Calculated properties

According to WC, the (100) facet of tetragonal AgCl2Cs (7.4-Å-thick slab) (remark: doubtful: it includes the strain energy of another functional's geometry) has an E_surf of 0.19 J/m2.